DFT results

C9H18Cl2N6OS [P-1, No. 2] by r2SCAN+rVV10 -> ⟨V_Bader⟩(C) 8.4 Å³, ⟨V_Bader⟩(H) 4.4 Å³, ⟨V_Bader⟩(O) 19.4 Å³, ⟨V_Bader⟩(N) 14.4 Å³, ⟨V_Bader⟩(S) 26.2 Å³, ⟨V_Bader⟩(Cl) 34.5 Å³
Ba2CaIn3Sn4 [P-4m2, No. 115] by r2SCAN -> ⟨V_Bader⟩(Ba) 31.5 Å³, ⟨V_Bader⟩(Ca) 16.0 Å³, ⟨V_Bader⟩(In) 31.2 Å³, ⟨V_Bader⟩(Sn) 38.2 Å³